Computed values

Ta3Nb3Cd3Ag (space group Amm2)
functional: DFT-LDA
remark: doubtful: it includes the strain energy of another functional's geometry
energy of mixing from Ta6Cd3Ag and Nb6Cd3Ag in the Amm2 structure: -4.714 meV/atom